{"formula": "C", "sg": "Fd-3m", "case": "Be on C's site next to S on C's site, in its lowest form at each charge", "xc": "hybrid DFT (HSE06)", "lowest eigenvalue of the elastic dipole tensor in charge state 0 (positive for lattice expansion) [eV]": 23.8, "intermediate eigenvalue of the elastic dipole tensor in charge state 0 (positive for lattice expansion) [eV]": 32.5, "maximum eigenvalue of the elastic dipole tensor P_ij for q = 0 (positive = expansive) [eV]": 32.5}
{"formula": "monoclinic hafnium(IV) oxide", "sg": "P2₁/c, No. 14", "case": "Cu at an interstitial site adjacent to Sc on the Hf site, minimum-energy configuration at every charge state", "xc": "DFT (r2SCAN)", "remark": "not checked against measurements", "min eig(P_ij), elastic dipole tensor, q = +2, E_F − E_VBM = 0 (positive for expansion) [eV]": 2.2, "middle principal elastic dipole moment at charge +2, Fermi level at VBM (sign convention: positive expands the crystal) [eV]": 7.5, "largest principal elastic dipole component, q = +2, Fermi level referenced to and set at the VBM (positive sign for lattice dilation) [eV]": 11.8}
{"formula": "alpha-quartz silicon(IV) oxide", "sg": "P3₂21, No. 154", "case": "C on the Si site adjacent to C on the Si site, minimum-energy configuration at every charge state", "xc": "hybrid DFT (HSE06)", "remark": "the supercell may bias an open shell's anisotropy; not checked against measurements", "min eig(P_ij), elastic dipole tensor, q = +1, E_F − E_VBM = 0 (positive for expansion) [eV]": -11.4, "middle principal elastic dipole moment at charge +1, Fermi level at VBM (sign convention: positive expands the crystal) [eV]": -3.7, "largest principal elastic dipole component, q = +1, Fermi level referenced to and set at the VBM (positive sign for lattice dilation) [eV]": 0.3}
{"formula": "ZB gallium monoarsenide", "case": "N at an interstitial site, minimum-energy configuration at every charge state", "xc": "DFT (r2SCAN)", "min eig(P_ij), elastic dipole tensor, q = -1, E_F − E_VBM = 0 (positive for expansion) [eV]": -0.4, "middle principal elastic dipole moment at charge -1, Fermi level at VBM (sign convention: positive expands the crystal) [eV]": 4.1, "largest principal elastic dipole component, q = -1, Fermi level referenced to and set at the VBM (positive sign for lattice dilation) [eV]": 11.2}